DFT results

According to DFT (r2SCAN), CuReCl6 (No. 12) has a Curie point Tc of 30 K, a molecular-field ordering temperature of 86 K, a spin-wave bandwidth of 66 meV, a spin wave stiffness parameter Dsw of 44 meV Å² and an exchange stiffness constant of 0.19 pJ/m.
According to DFT (r2SCAN), Ac3CuMn2O9 (No. 164) has a Curie point Tc of 97 K, a molecular-field ordering temperature of 110 K, a paramagnetic Curie–Weiss temperature of 110 K and a spin-wave bandwidth of 33 meV.
At the DFT (r2SCAN) level, BaAgSn (No. 194) shows a Curie point Tc of 25 K, a molecular-field ordering temperature of 27 K, a paramagnetic Curie–Weiss temperature of 27 K and a spin-wave bandwidth of 69 meV.
At the r²SCAN+U level, PbEu(OH)2Br2 (No. 8) shows a Curie point Tc of 1.1 K, a spin-wave bandwidth of 0.19 meV, a spin wave stiffness parameter Dsw of 0.58 meV Å² and an exchange stiffness constant of 0.01 pJ/m.